DFT results

| formula | system | functional | remark | energy to move that O into the electrode [eV] |
|---|---|---|---|---|
| a shorted capacitor of polar (Pca21) Hf0.5Zr0.5O2 (001) between Ti(0001) electrodes | 8 cation planes thick, ordered alloy, hcp Ti strained to fit the film, abrupt single-domain model, polarization counted from cubic fluorite, polarized from bottom to top, with one O moved from the film's outermost layer into the electrode at the top interface, one per 79 Å², neutral cell | r2SCAN+rVV10 | this method missed its lab check; the film became distorted at an interface | -0.58 |
| polar Pca2_1 HfO$_2$(001) slab between the (110) faces of two iridium electrodes shorted together | 8 cation planes thick, fcc Ir strained to fit the film, abrupt single-domain model, polarization counted from cubic fluorite, polarized from bottom to top, with one O moved from the film's outermost layer into the electrode at the top interface, one per 79 Å², neutral cell | PBEsol with a finer k-mesh on r2SCAN+rVV10 geometries | the same calculation in r2SCAN+rVV10 missed its lab check; an electrode reconstructed; the defect may be spread over several sites | 4.63 |
| polar Pca2_1 Hf$_{0.5}$Zr$_{0.5}$O$_2$(001) slab between the (110) faces of two chromium electrodes shorted together | 8 cation planes thick, ordered alloy, bcc Cr strained to fit the film, abrupt single-domain model, polarization counted from cubic fluorite, polarized from bottom to top, with one O moved from the film's outermost layer into the electrode at the top interface, one per 79 Å², neutral cell | PBEsol on r2SCAN+rVV10 geometries | the same calculation in r2SCAN+rVV10 missed its lab check; the electrode is strained by up to 5.4% | 2.65 |
| polar Pca2_1 Hf$_{0.5}$Zr$_{0.5}$O$_2$(001) slab between the (0001) faces of two ruthenium electrodes shorted together | 8 cation planes thick, ordered alloy, hcp Ru strained to fit the film, abrupt single-domain model, polarization counted from cubic fluorite, polarized from bottom to top, with one O moved from the film's outermost layer into the electrode at the top interface, one per 79 Å², neutral cell | PBEsol on r2SCAN+rVV10 geometries | the same calculation in r2SCAN+rVV10 missed its lab check; the electrode is strained by up to 5.9% | 3.38 |
| polar Pca2_1 ZrO$_2$(001) slab between the (110) faces of two aluminum electrodes shorted together | 8 cation planes thick, fcc Al strained to fit the film, abrupt single-domain model, polarization counted from cubic fluorite, polarized from bottom to top, with one O moved from the film's outermost layer into the electrode at the bottom interface, one per 80 Å², neutral cell | RPBE on r2SCAN+rVV10 geometries | the same calculation in r2SCAN+rVV10 missed its lab check; the electrode is strained by up to 6.5%; an electrode reconstructed | 0.84 |